optB86b-vdW predicts that monoclinic Hf6Ta2Si2GeC (C2) (remark: doubtful: it includes the strain energy of another functional's geometry) has a ΔH_mix relative to Hf3TaSiGe (Aem2) and Hf3TaSiC (Aem2) of 52.38 meV/atom.